Simulation summary

* hexagonal ScInS2 (#194), (10-10) in-plane biaxial strain of -1%: DD-r2SCANH+SOC theoretical smallest valence-to-conduction band gap at the same k-point 2.147 eV
* tetragonal Hg2GeTe4 (#82): MACE-MPA-0 (machine-learned potential) minimum optical phonon frequency ω_min at the Γ point (imaginary modes negative) 32.75 cm-1
* orthorhombic Hf4TiPt3 (#65), constrained to the Ta4TiPt3 lattice: PBEsol+DMFT maximum PM-phase persistent d-shell moment 0.196 Bohr magnetons, max. instantaneous d moment 1.587 Bohr magnetons, quasiparticle mass renormalization 1.057
* rhombohedral NbTaCo3Ir (#160): MACE-MPA-0 (machine-learned potential) (remark: without LO-TO splitting) maximum zone-center phonon frequency (no LO-TO splitting) 334 cm-1
* Be2Br3I (Cm): PBEsol+D3(BJ) average volume per atom 26.4 Å³ per atom
* MoPtGa (Cmmm), on the lattice of MoPtAl: DFT (PBEsol) theoretical E_gap 0.00 eV
* As2Se3, two-dimensional (2D) nanosheet, -1.2% equibiaxial in-plane strain: DFT (PBEsol) IP 5.03 eV
* monoclinic IrCo4 (#12): SOGGA theoretical E_gap 0.00 eV